[RPBE at r2SCAN's lattice] o-HfO2 (Pca21), Ti–Si defect pair (Ti_Hf–Si_Hf), charge 0, C1 symmetry: average distance between the defect Si atom and 3 neighboring O atoms = 1.761 Å